{"formula": "In1 Li2 O4 Y1", "sg": "I-4m2", "xc": "r2SCAN", "remark": "doubtful: the cell is unstable against strain in DFT", "C11 [GPa]": -32.76, "C12 [GPa]": 395.4, "C13 [GPa]": 76.40, "C33 [GPa]": 71.62, "C44 [GPa]": 66.40}